Simulation summary

Q: What does transition-state theory on rev-vdW-DF2//r2SCAN+rVV10 give for the reaction O-H* + GaCl3 → O-GaCl2* + HCl on amorphous HfO2 with 6.7 OH per nm² (1.19 nm² cell, gas at 10 Pa) (remark: this method missed its lab check on sticking probabilities; a by-product's leaving isn't counted; a lower path may exist; an upper limit; includes a surface proton's move; one patch of a glass that a learned potential made; the adsorbed product is no minimum; the products lie above the transition state; the saddle covers only an earlier part of the step; with estimated vibrations)?
A: The log10 of net reaction events per site per second at 150 °C, disregarding competing reactions is -1.5, the log10 of net reaction events per site per second at 250 °C, disregarding competing reactions is 1.1, the log10 of net reaction events per site per second at 350 °C, disregarding competing reactions is 2.9 and the log10 of net reaction events per site per second at 450 °C, disregarding competing reactions is 3.8.